First-principles data

Q: What does revPBE give for a neutral vacancy on the molybdenum sublattice (V_Mo) in NiMoP (No. 189) (supercell of 27 atoms)?
A: The density of states within about 0.4 eV of the Fermi level is 0.606 states/eV per atom.